DFT results

Q: What does SCAN+rVV10 give for Cs2ThCl4Br2 (C2/m)?
A: The mean atomic volume is 34.4 Å3/atom.

Q: What does DFT-LDA give for trigonal CaTlO6Cl (P312)?
A: The enthalpy of formation is -0.73 eV per atom.

Task: estimate the DFT-LDA result for cubic MoSi (Pm-3m).
Answer: DOS within ~0.2 eV of E_F 1.094 states/eV per atom and Fermi velocity averaged over the Fermi surface 4.772 10⁵ m/s

Q: What does r2SCAN+D3(BJ) give for orthorhombic InAs (Cmc21)?
A: The calculated bandgap is 0.21 eV.
As measured, InAs (phase not stated) has a band gap of 0.36 eV (300 K, thermal band gap).

Task: estimate the DFT (PBEsol) result for hexagonal SrPt3Ag2 (P6/mmm).
Answer: phonon resistivity ρ_ph perpendicular to c at T = 300 K 16.34 μΩ cm, phonon-limited resistivity along the c axis at 300 K 13.85 μΩ cm, EPC constant λ 0.266 and average distance an electron travels between collisions at 300 K 13.47 nm

Task: estimate the DFT (PBEsol) result for monoclinic CuNbO3 (C2/m) ((100)-plane biaxial strain: +1.5%) (remark: doubtful).
Answer: average electronic part of the relative permittivity 6.329 and n_∞ (orientational average) 2.516

Q: What does HSE06 hybrid DFT give for cubic NbLiCu4 (F-43m) (fixed NbPdCu4 cell)?
A: The DOS within ~0.2 eV of E_F is 0.519 states/eV per atom.

Task: estimate the DFT (PBEsol) result for tetragonal BeCdO2 (I-42d).
Answer: mean atomic volume 10.4 Å3/atom